DFT results

Compound	System	Functional	Remark	ΔBE(O 1s) relative to the O mean in the defect-free film [eV]
amorphous In-Ga-Zn oxide (In:Ga:Zn = 2:2:1)	O atom (of a hydroxyl; neighbours Zn at 1.98 Å (which has 4 O), In at 2.16 Å (5 O); H at 0.983 Å; 0.98 Å from the defect) at interstitial H (charge -1; as a hydroxyl; nearest metals In at 2.5 Å, Zn at 2.5 Å, In at 2.9 Å, Zn at 3.0 Å and In at 3.2 Å)	r2SCAN ΔSCF	a learned potential made the glass; metals trap two of the electrons, and in HSE06 such forms are almost never as stable as charge +1; includes a lasting rearrangement of the glass; without the cell's charged background, about 0.2 eV higher per unit of positive charge	0.66